DFT results

Cl-passivated 2×1 Si(100) surface with each dimer atom capped by a single Cl, recoil ejection of Cl from the surface, kick 50° from the outward normal at a random open azimuth to the Cl atom, which has 1 Cl-Si bond to the surface and is outermost, 1.18 nm² cell at 0 K, one trajectory after a recoil of 5.899 eV by r2SCAN molecular dynamics -> potential energy change at 16.68 fs 1.75 eV, potential energy change at 39.2 fs 3.73 eV, potential energy change at 68.08 fs 4.31 eV, potential energy change at 99.98 fs 4.34 eV, potential energy change at 129.4 fs 4.32 eV, potential energy change at 162.96 fs 4.32 eV